DFT results

With r2SCAN, we obtain for orthorhombic NiMoGe (Pnma, No. 62) a Vzz(Mo) of 4.21 ×10²¹ V/m², an asymmetry parameter η of the Mo EFG tensor of 0.25, a magnitude of e²qQ/h at the Mo site of 2.24 MHz, a frequency of the uppermost Mo NQR line of 0.663 MHz, a Vzz(Ni) of 1.27 ×10²¹ V/m² and an asymmetry parameter η of the Ni EFG tensor of 0.66. Calculations on BaCrSbO6 (P312) with r2SCAN+U yield a Vzz(Ba) of -4.53 ×10²¹ V/m², an asymmetry parameter η of the Ba EFG tensor of 0.01, a magnitude of e²qQ/h at the Ba site of 25.8 MHz, a frequency of the uppermost Ba NQR line of 12.9 MHz, a Vzz(Cr) of -12.3 ×10²¹ V/m² and an asymmetry parameter η of the Cr EFG tensor of 0.02. Calculations on cubic Ni4Cu3YO12 (Im-3, No. 204) with r2SCAN+U yield a formation energy of -1.27 eV atom⁻¹. Calculations on monoclinic W2Tl2O7 (P21/c, No. 14) with r2SCAN yield a Vzz(Tl) of 8.70 ×10²¹ V/m², an asymmetry parameter η of the Tl EFG tensor of 0.62, a Vzz(W) of -17.6 ×10²¹ V/m² and an asymmetry parameter η of the W EFG tensor of 0.94.